{"formula": "an α-In2Se3-type monolayer of Ga2S2Se (S-Ga-Se-Ga-S from the bottom)", "case": "relaxed from a polar start, fourfold metal below and sixfold above", "xc": "DFT-r2SCAN", "remark": "not checked against measurements", "cell parameter a [angstrom]": 3.657, "thickness between the outermost atomic planes [angstrom]": 6.09, "height of the middle anion above the metals' mean [angstrom]": 0.340, "out-of-plane dipole moment per unit area P_2D (positive upward) [pC/m]": -12.68, "electrostatic potential step ΔV (upper minus lower vacuum) [V]": -1.432}